First-principles data

transition-state theory on r2SCAN+rVV10 gives the reaction MoCl5 → MoCl4* + Cl* (opening one of the surface's Si-O bonds) on amorphous SiO2 with 4.1 F per nm² (1.45 nm² cell, gas at 10 Pa) (remark: this method missed its lab check on sticking probabilities; one patch of a glass that a learned potential made; the product can fall back, so it assumes a further step that takes 1 s; the slab has a lower form; with estimated vibrations) a log10 of the net rate per site in s⁻¹ at 150 °C, ignoring competing reactions of -9.2, a log10 of the net rate per site in s⁻¹ at 250 °C, ignoring competing reactions of -9.7, a log10 of the net rate per site in s⁻¹ at 350 °C, ignoring competing reactions of -10.4 and a log10 of the net rate per site in s⁻¹ at 450 °C, ignoring competing reactions of -11.0. transition-state theory on r2SCAN+rVV10 predicts that the reaction MoCl5 → MoCl4* + Cl* at a full inhibitor layer of acetylacetone (enol) (bound by Hacac + OH* → C5H7O2* + H2O; 3.0 per nm²) on hydroxylated m-ZrO2(-111), bridging OH coverage 4.5 nm⁻² (cell footprint 1.33 nm², gas pressure set to 10 Pa) (remark: not checked against measurements; an unconfirmed saddle; the adsorbed precursor is ionized, so this holds only at about one per cell; the product can fall back, so it assumes a further step that takes 1 s; with estimated vibrations) has a log10 of the net rate per site in s⁻¹ at 250 °C, ignoring competing reactions of -14.2, a log10 of the net rate per site in s⁻¹ at 400 °C, ignoring competing reactions of -14.2 and a log10 of the net rate per site in s⁻¹ at 550 °C, ignoring competing reactions of -14.1. transition-state theory on HSE06-D3(BJ)//r2SCAN+rVV10 predicts that the reaction Ru(tmm)(CO)3 → Ru(tmm)(CO)2* + CO (Ru(tmm)(CO)3 = tricarbonyl(trimethylenemethane)ruthenium) on NH2/NH-terminated amorphous Si3N4 (4.3 NH2/nm², 4.3 NH/nm²) (cell footprint 1.16 nm², gas pressure set to 10 Pa) (remark: r2SCAN+rVV10 missed its lab check on sticking probabilities; its edge-sharing tetrahedra may be unusually reactive; one patch of a glass that a learned potential made; the slab has a lower form) has a log10 of the net rate per site in s⁻¹ at 150 °C, ignoring competing reactions of -10.9, a log10 of the net rate per site in s⁻¹ at 250 °C, ignoring competing reactions of -8.9, a log10 of the net rate per site in s⁻¹ at 350 °C, ignoring competing reactions of -7.5 and a log10 of the net rate per site in s⁻¹ at 450 °C, ignoring competing reactions of -6.4. transition-state theory on rev-vdW-DF2//r2SCAN+rVV10 gives the reaction O-[C3H9Si]* + MoO2Cl2 → O-MoOCl2(O[C3H9Si])* at a full inhibitor layer of (dimethylamino)trimethylsilane (bound by SiMe3(NMe2) + H* → SiC3H9* + C2H7N; 2.7 per nm²), less one molecule per cell, on a-WO3 with 4.1 OH/nm² (W native oxide model) (cell footprint 1.46 nm², gas pressure set to 10 Pa) (remark: not checked against measurements; one patch of a glass that a learned potential made; the product can fall back, so it assumes a further step that takes 1 s; with estimated vibrations) a log10 of the net rate per site in s⁻¹ at 250 °C, ignoring competing reactions of -10.9, a log10 of the net rate per site in s⁻¹ at 400 °C, ignoring competing reactions of -10.9 and a log10 of the net rate per site in s⁻¹ at 550 °C, ignoring competing reactions of -11.7.